DFT results

| crystal | symmetry | system | theory | result |
|---|---|---|---|---|
| monoclinic Cu2CdPbS2Se2 | C2, #5 | sheared by +2.4% between the [010] and [100] axes | HSE | energy relative to the unstrained cell 1.379 meV/atom; shear stress 0.770 GPa |
| Ca2SSe | P4/mmm | -0.75% biaxial strain in the (001) plane | r²SCAN | energy relative to the unstrained cell 1.371 meV/atom; mean in-plane stress, positive in tension -1.102 GPa |